First-principles data

crystal; case; functional; remark; reaction energy per added molecule from 0 to 0.7 per nm² [eV]; reaction energy per added molecule from 0.7 to 1.3 per nm² [eV]; reaction energy per added molecule from 1.3 to 2 per nm² [eV]; reaction energy per added molecule from 2 to 2.7 per nm² [eV]
clean (110) facet of W; inhibitor layer of phenol (bound by phenol → C6H5O* + ½ H2), slab cell with a surface area of 1.48 nm²; optB88-vdW//r2SCAN+rVV10; r2SCAN+rVV10 missed its lab check on layers' densities and losses; -2.92; -2.99; -3.09; -1.59